Simulation summary

Task: estimate the r²SCAN result for La₂YIn₉ (P4/mmm, tetragonal).
Answer: elastic modulus c11 91.5 GPa, elastic modulus c12 38.3 GPa, elastic modulus c13 39.0 GPa, elastic modulus c33 91.2 GPa, elastic modulus c44 32.7 GPa and elastic modulus c66 31.7 GPa

Q: What does r²SCAN give for TaNbP (Pnma, orthorhombic)?
A: The elastic modulus c44 is 135 GPa, the elastic modulus c55 is 74.5 GPa and the elastic modulus c66 is 135 GPa.